{"formula": "Cd2CuO3", "sg": "Immm", "case": "+1% biaxial strain in the (100) plane, other dimensions held", "xc": "DFT (PBEsol)", "mean distance to the nearest neighbour [Å]": 2.052, "shortest distance from Cu to its first shell of neighbours [Å]": 1.899, "longest distance from Cu to its first shell of neighbours [Å]": 1.949}
{"formula": "Li2 Nb2 O7 Sr1", "sg": "I4/mmm", "case": "+3% biaxial (001) strain at constant perpendicular cell length", "xc": "DFT (PBEsol)", "mean distance to the nearest neighbour [Å]": 2.057, "shortest distance from Sr to its first shell of neighbours [Å]": 2.774, "longest distance from Sr to its first shell of neighbours [Å]": 2.875}
{"formula": "Mo1 N4 Nb2 Zr1", "sg": "P2/m", "case": "fixed TiNb2MoN4 cell", "xc": "DFT (PBEsol)", "mean distance to the nearest neighbour [Å]": 2.156, "mean distance from the Zr site to its 6 nearest neighbours [Å]": 2.226}
{"formula": "NiCO3 (nickel(II) carbonate)", "sg": "R-3c", "case": "+2% strain along [11-20], no Poisson relaxation", "xc": "DFT (r2SCAN)", "mean distance to the nearest neighbour [Å]": 1.447, "shortest distance from O to its first shell of neighbours [Å]": 1.292, "longest distance from O to its first shell of neighbours [Å]": 1.293}
{"formula": "Hf5ZrN6", "sg": "P2/m", "case": "+1.12% shear strain between [010] and [001]", "xc": "DFT (PBEsol)", "mean distance to the nearest neighbour [Å]": 2.229, "shortest distance from Hf to its first shell of neighbours [Å]": 2.209, "longest distance from Hf to its first shell of neighbours [Å]": 2.266}
{"formula": "cubic gallium antimonide", "case": "fixed GaBi cell", "xc": "DFT (PBEsol)", "mean distance to the nearest neighbour [Å]": 2.742, "mean distance from the Sb site to its 4 nearest neighbours [Å]": 2.742}
{"formula": "AlPO4", "sg": "P21", "case": "+3% biaxial strain in the (010) plane, other dimensions held", "xc": "DFT (PBE)", "mean distance to the nearest neighbour [Å]": 1.572, "shortest distance from Al to its first shell of neighbours [Å]": 1.744, "longest distance from Al to its first shell of neighbours [Å]": 1.759}
{"formula": "Br2 Cl3 F3", "sg": "Cm", "case": "-3.6% strain along [010], no Poisson relaxation", "xc": "PBE+D3(BJ)", "mean distance to the nearest neighbour [Å]": 2.053, "shortest distance from Br to its first shell of neighbours [Å]": 1.916, "longest distance from Br to its first shell of neighbours [Å]": 2.207}
{"formula": "Hf1 N3 Ti1 Zr1", "sg": "P3m1", "case": "+2% strain along [0001], no Poisson relaxation", "xc": "DFT (PBEsol)", "mean distance to the nearest neighbour [Å]": 2.205, "shortest distance from Zr to its first shell of neighbours [Å]": 2.265, "longest distance from Zr to its first shell of neighbours [Å]": 2.299}
{"formula": "AuO2 (gold dioxide)", "sg": "Fmmm", "case": "+3% biaxial (001) strain at constant perpendicular cell length", "xc": "r²SCAN+rVV10", "mean distance to the nearest neighbour [Å]": 1.977, "shortest distance from O to its first shell of neighbours [Å]": 1.977, "longest distance from O to its first shell of neighbours [Å]": 1.977}
{"formula": "TiO2 (titania)", "sg": "P42/mnm", "case": "fixed SnO2 cell", "xc": "DFT (PBEsol)", "mean distance to the nearest neighbour [Å]": 2.056, "mean distance from the Ti site to its 6 nearest neighbours [Å]": 2.069}
{"formula": "Ni3 Pt1", "sg": "C2/m", "case": "+1% strain along [001], no Poisson relaxation", "xc": "DFT (PBE)", "mean distance to the nearest neighbour [Å]": 2.543, "shortest distance from Ni to its first shell of neighbours [Å]": 2.534, "longest distance from Ni to its first shell of neighbours [Å]": 2.633}
{"formula": "Cd1 Lu1 V1", "sg": "I4mm", "case": "fixed ScVCd cell", "xc": "DFT (PBEsol)", "mean distance to the nearest neighbour [Å]": 2.836, "mean distance from the Lu site to its 12 nearest neighbours [Å]": 2.985}
{"formula": "C1 S2 Ti2", "sg": "I4/mmm", "case": "+3.38% [110]/[001] shear strain", "xc": "r²SCAN+rVV10", "mean distance to the nearest neighbour [Å]": 2.229, "shortest distance from S to its first shell of neighbours [Å]": 2.534, "longest distance from S to its first shell of neighbours [Å]": 2.544}
{"formula": "γ-triphosphorus pentanitride", "case": "-3.6% strain along [001], no Poisson relaxation", "xc": "DFT (PBEsol)", "mean distance to the nearest neighbour [Å]": 1.661, "shortest distance from N to its first shell of neighbours [Å]": 1.582, "longest distance from N to its first shell of neighbours [Å]": 1.745}
{"formula": "ordered GaTe0.5Se0.5", "sg": "P-3m1", "case": "+1.5% strain along [1-100], no Poisson relaxation", "xc": "PBE+D3(BJ)", "mean distance to the nearest neighbour [Å]": 2.521, "shortest distance from Se to its first shell of neighbours [Å]": 2.533, "longest distance from Se to its first shell of neighbours [Å]": 2.545}
{"formula": "Re2SSe3", "case": "sheet, on the lattice of W2SSe3", "xc": "DFT (PBEsol)", "mean distance to the nearest neighbour [Å]": 2.444, "height between the outermost atoms [Å]": 3.538, "mean distance from the Re site to its 6 nearest neighbours [Å]": 2.504}
{"formula": "Al7 La1 N8", "sg": "P4/mmm", "case": "fixed InAl7N8 cell", "xc": "DFT (PBEsol)", "mean distance to the nearest neighbour [Å]": 1.943, "mean distance from the La site to its 6 nearest neighbours [Å]": 2.223}
{"formula": "Mo1 Pt1 S4", "case": "2D form", "xc": "DFT (PBEsol)", "mean distance to the nearest neighbour [Å]": 2.391, "height between the outermost atoms [Å]": 2.692, "lattice constant a [Å]": 3.372, "lattice constant b [Å]": 6.154, "mean distance from the Mo site to its 6 nearest neighbours [Å]": 2.412}
{"formula": "ordered Sn1.5Ge0.5C", "sg": "P63mc", "case": "-2.25% biaxial (0001) strain at constant perpendicular cell length", "xc": "DFT (r2SCAN)", "mean distance to the nearest neighbour [Å]": 2.249, "shortest distance from Sn to its first shell of neighbours [Å]": 2.185, "longest distance from Sn to its first shell of neighbours [Å]": 2.238}
{"formula": "Hf3 N4 Nb1", "sg": "C2/m", "case": "+2.4% biaxial (010) strain at constant perpendicular cell length", "xc": "DFT (PBEsol)", "mean distance to the nearest neighbour [Å]": 2.246, "shortest distance from N to its first shell of neighbours [Å]": 2.234, "longest distance from N to its first shell of neighbours [Å]": 2.349}
{"formula": "ordered Cd0.25Zn0.75S", "sg": "P3m1", "case": "+1.5% biaxial (10-10) strain at constant perpendicular cell length", "xc": "DFT (PBE)", "mean distance to the nearest neighbour [Å]": 2.404, "shortest distance from Zn to its first shell of neighbours [Å]": 2.377, "longest distance from Zn to its first shell of neighbours [Å]": 2.415}
{"formula": "Hf1 S1 Se1", "case": "2D form, biaxial in-plane strain ε = +2.25%", "xc": "DFT-LDA", "mean distance to the nearest neighbour [Å]": 2.568, "height between the outermost atoms [Å]": 2.919, "shortest distance from Hf to its first shell of neighbours [Å]": 2.523, "longest distance from Hf to its first shell of neighbours [Å]": 2.657}
{"formula": "Nb1 S3 Se1 W1", "sg": "P3m1", "case": "fixed WVS3Se cell", "xc": "PBE+D3(BJ)", "mean distance to the nearest neighbour [Å]": 2.439, "mean distance from the Nb site to its 6 nearest neighbours [Å]": 2.438}
{"formula": "ordered Rb0.5Li0.5F", "sg": "C2/c", "case": "+2% strain along [100], no Poisson relaxation", "xc": "DFT (PBEsol)", "mean distance to the nearest neighbour [Å]": 2.081, "shortest distance from Li to its first shell of neighbours [Å]": 1.824, "longest distance from Li to its first shell of neighbours [Å]": 1.884}
{"formula": "Ti2TaNi2PdGe3", "sg": "Amm2", "case": "+1.5% biaxial strain in the (001) plane, other dimensions held", "xc": "DFT (PBEsol)", "mean distance to the nearest neighbour [Å]": 2.477, "shortest distance from Ta to its first shell of neighbours [Å]": 2.589, "longest distance from Ta to its first shell of neighbours [Å]": 3.298}
{"formula": "Ge2 N4 Si1", "sg": "Cc", "case": "-4.5% biaxial (010) strain at constant perpendicular cell length", "xc": "DFT (PBEsol)", "mean distance to the nearest neighbour [Å]": 1.751, "shortest distance from Si to its first shell of neighbours [Å]": 1.712, "longest distance from Si to its first shell of neighbours [Å]": 1.736}
{"formula": "Sc2InN3", "sg": "I4/mmm", "case": "-2.25% uniaxial strain along [001], other dimensions held", "xc": "DFT (PBE)", "mean distance to the nearest neighbour [Å]": 2.210, "shortest distance from Sc to its first shell of neighbours [Å]": 2.176, "longest distance from Sc to its first shell of neighbours [Å]": 2.289}
{"formula": "PdS2 (palladium disulfide)", "sg": "Pbca", "case": "-2% strain applied along the [001] axis", "xc": "PBE+D3(BJ)", "remark": "doubtful: the k-mesh, or the interpolation on it, may be too coarse", "mean distance to the nearest neighbour [Å]": 2.170, "shortest distance from S to its first shell of neighbours [Å]": 2.082, "mean transverse strain [%]": 0.317}
{"formula": "RbC8", "sg": "Fddd", "case": "on the lattice of KC8", "xc": "DFT (PBE)", "mean distance to the nearest neighbour [Å]": 1.615, "mean distance from the Rb site to its 12 nearest neighbours [Å]": 3.055}
{"formula": "Al4 As1 P2 Sb1", "sg": "Cm", "case": "+3% strain along [010], no Poisson relaxation", "xc": "DFT (PBE)", "mean distance to the nearest neighbour [Å]": 2.450, "shortest distance from Sb to its first shell of neighbours [Å]": 2.630, "longest distance from Sb to its first shell of neighbours [Å]": 2.673}
{"formula": "Pd1 Pt1 Si2", "sg": "Pmc21", "case": "+3% [010]/[100] shear strain", "xc": "DFT (PBE)", "mean distance to the nearest neighbour [Å]": 2.441, "shortest distance from Si to its first shell of neighbours [Å]": 2.428, "longest distance from Si to its first shell of neighbours [Å]": 2.904}